DFT results

[RPBE//r2SCAN+rVV10] I/4H-SiC(11-20) at 7.5 I per nm², starting from the bare surface, removal of one surface atom as SiI(g), 1.07 nm² cell (remark: not checked against measurements; an upper bound): energy cost of removal at the easiest site found, with any ligands abstracted from the surface = 5.91 eV
[r2SCAN] amorphous indium-zinc oxide (1:5 In:Zn), O atom (bonded to 1 In and 3 Zn; 3.70 Å from the defect) at interstitial H (charge -1; as a hydroxyl; nearest metals Zn at 2.0 Å, Zn at 2.3 Å, Zn at 2.5 Å, Zn at 2.5 Å and Zn at 2.8 Å) (remark: not checked against measurements; a learned potential made the glass; it may ionize in a larger cell; metals trap two of the electrons, and in HSE06 such forms are almost never as stable as charge +1; without the cell's charged background, about 0.2 eV higher per unit of positive charge; with the core hole its sign may differ): O 1s XPS binding energy shift (initial-state approximation) referenced to the mean of all O sites in the defect-free film = -0.19 eV, initial-state ΔBE(O 1s) vs. the same atom without the defect = -0.11 eV
[PBEsol] (10-10) face of AlN whose topmost Al atoms each carry one NH₂ and whose topmost N atoms each carry one H, band of the wag of NH2 bonded to Al and Hf (mixed with the bend of NH bonded to three Al; one mode per cell) at the reacting site after the step N-H* + N-Hf(NH2)3* → (N)2Hf(NH2)2* + NH3 (earlier: HfCl4 binds at N-H and loses Cl as HCl, then NH3 replaces the grafted group's Cl with NH2, releasing HCl (three times)), 0.9 nm² cell (remark: not checked against measurements; the product may have lower forms; rough, from few k-points): absolute IR intensity A per cell (E ∥ surface, both directions summed) = 120 km/mol
[HSE06 ΔSCF on r2SCAN geometries] amorphous In-Ga-Zn-O (In:Ga:Zn = 10:1:1), In atom (with a share of the trapped electrons; neighbours O at 2.09, 2.19 and 2.26 Å; nearest metal Ga at 2.71 Å; 2.02 Å from the defect) at an O vacancy holding one H (charge -1; as H on metal; the missing O was bonded to 4 In; nearest metals In at 2.0 Å, In at 2.5 Å, In at 2.5 Å, Ga at 2.7 Å and In at 3.2 Å) (remark: not checked against measurements; a learned potential made the glass; it may ionize in a larger cell; metals trap two of the electrons, and in HSE06 such forms are almost never as stable as charge +1; includes a lasting rearrangement of the glass; without the cell's charged background, about 0.2 eV higher per unit of positive charge): ΔE_B(In 3d) with respect to the pristine-film In average = -0.60 eV
[r2SCAN+rVV10] bare Ir(111) slab, Br atom (bonded to Ti) of intact adsorbed TiBr4, coverage 0.98 per nm²: length of the Br–Ti bond = 2.38 Å, height relative to the topmost heavy atom of the surface before adsorption = 3.7 Å
[r2SCAN+rVV10] 13.1 H atoms nm⁻² on initially bare Si₀.₅Ge₀.₅(100) with p(2×2) buckled dimers, removal of one surface atom as GeH2(g), 1.23 nm² cell (remark: not checked against measurements; a rebuilt layer, which a real surface needn't reach; an upper bound; one random arrangement of the alloy): energy cost of removal at the easiest site found, with any ligands abstracted from the surface = 3.17 eV
[PBEsol ΔSCF on r2SCAN+rVV10 geometries] OH-terminated α-cristobalite SiO₂(101) bearing 4.9 single Si–OH groups per square nanometer, C atom (in C9H22O4V; bonded to H, O and 2 C; one of 3 alike) of the adsorbed product of the step O-H* + VO(OiPr)3 → O-V(OH)(OiPr)3*, coverage 0.61 per nm² (remark: its lab check passed, but had no case like this; the product may have lower forms): C 1s BE (vs. E_vac of the adsorbate-free surface, one-point calibration to experiment) = 291.96 eV
[HSE06] cubic Y2O3 (Ia-3), Al on Y's site next to Ca on Y's site, charge 0, spin 1/2, on the Y site with 6 O at a mean 2.28 Å and the Y site with 6 O at a mean 2.28 Å, about C1 symmetry, nucleus: Ca with 6 O at 2.33 to 2.55 Å, part of the defect, 2.37 Å from the atom with the most spin (remark: a lower, rearranged state exists; the isotropic part lacks core polarization): smallest principal ⁴³Ca hyperfine interaction constant by absolute value = 2.27 MHz, ⁴³Ca principal hyperfine constant A_2 (middle in magnitude) = 2.70 MHz, largest-magnitude principal value of the ⁴³Ca hyperfine tensor = 2.79 MHz
[r2SCAN] Si (Fd-3m) with Zn on 3.12% of the Si sites (1.5×10²¹ cm⁻³), periodic array of neutral dopants, at the undoped r2SCAN lattice, no spin-orbit coupling (remark: the same calculation in HSE06 missed its lab check): calculated Δ(E_C − E_V) of the pristine host with the same density p of jellium-compensated holes = 0.063 eV, m*_opt (undoped host + jellium, same hole concentration) = 0.438 m_0, unscreened plasma energy of the undoped host at the same hole concentration with a jellium background = 3.12 eV
[PBEsol on r2SCAN geometries] IrAl (Pm-3m), Si diffusing by the vacancy mechanism, on Ir's site, paired with a vacancy of Ir (remark: not checked against measurements; an upper bound; activation energies built on it missed their lab check): barrier to long-range 3D migration = 3.79 eV, maximum saddle-point energy of the dopant-moving jumps, with the lowest dopant–vacancy pair as zero = 0.85 eV
[r2SCAN+rVV10] In₂O₃ (amorphous), one H2O molecule, at one cell's lowest site, centred 2.22 Å from the nearest atom of the undisturbed glass, closest contact H to O 1.37 Å, at rest (remark: a learned potential made the glass; for the intact gas, which may also react with the glass): highest harmonic eigenfrequency of the guest with the glass immobilised = 2740 cm⁻¹, 2nd highest guest harmonic frequency in the frozen-host approximation = 1790 cm⁻¹, harmonic wavenumber ν̃ of the 3rd highest guest mode in a rigid glass matrix = 1620 cm⁻¹, harmonic vibrational frequency of the guest's 4th highest mode with the glass atoms frozen = 1190 cm⁻¹, harmonic vibrational frequency of the guest's 5th highest mode with the glass atoms frozen = 1060 cm⁻¹, harmonic vibrational frequency of the guest's 6th highest mode with the glass atoms frozen = 930 cm⁻¹
[RPBE//r2SCAN+rVV10] α-Al₂O₃(0001) slab with a fluorinated surface holding 15.3 F per nm², ligand transfer F* + AlCl3 → Cl* + AlFCl2, which hands Cl to a top Al atom (originally bonded to 3 O and 3 F), 1.37 nm² cell (remark: r2SCAN+rVV10 missed its lab check on barriers; a surface atom is also pulled from its site): activation energy from the adsorbed state = 1.60 eV, E_TS − E_products(ads) = 0.91 eV
[optB86b-vdW on r2SCAN geometries] Ru₂Al₃ (I4/mmm), Ru-site Ag, rich limits set by the pure elements or spontaneous vacancies, ignoring other compounds (remark: not checked against measurements): solution energy of Ag under Ru-rich conditions, relative to bulk Ag = 1.41 eV, solution energy of Ag under Al-rich conditions, relative to bulk Ag = -0.27 eV
[r2SCAN ΔSCF on r2SCAN+rVV10 geometries] NH₂/NH-terminated β-Si₃N₄(0001) with 6.0 NH₂ nm⁻² and 6.0 NH nm⁻², C atom (in C4H13N2Si; bonded to N and 3 C) of the adsorbed product of the step N-SiH2(NHtBu)* + NH2 → N-SiH(NH2)(NHtBu)* + H (earlier: SiH2(NHtBu)2 binds at N-H and loses NHtBu as tBuNH2), coverage 0.67 per nm² (remark: not checked against measurements; the product may have lower forms): core-level C 1s binding-energy shift (relative to C bonded to N and 3 C in gaseous SiH2(NHtBu)2) = -1.11 eV, initial-state part of the C 1s shift (relative to C bonded to N and 3 C in gaseous SiH2(NHtBu)2) = -0.33 eV, final-state (screening) part of the C 1s shift (relative to C bonded to N and 3 C in gaseous SiH2(NHtBu)2) = -0.78 eV
[PBEsol] single Mn adatom on 3% biaxially tensile-strained Cu(100) (remark: the same calculation in r2SCAN+rVV10 missed its lab check on metal adatoms): E_b of the adatom relative to the free atom (negative = bound) = -3.106 eV
[transition-state theory on ωB97M-V//r2SCAN+rVV10] otherwise clean InAs(110) surface, reaction SiH3* → SiH2* + H* (decomposition of an adsorbed fragment; the group's H moves to a surface In atom that is two bonds from its site, and its Si atom bonds to a surface As atom that is bonded to its site) at two bonded surface atoms (In-SiH3 and As-H), 1.57 nm² cell (remark: r2SCAN+rVV10 missed its lab check on barriers): log10 of the rate coefficient for crossing the barrier, in s⁻¹, at 400 °C = -1.5, log10 of the rate coefficient for crossing the barrier, in s⁻¹, at 550 °C = 0.9, log10 of the rate coefficient for crossing the barrier, in s⁻¹, at 700 °C = 2.6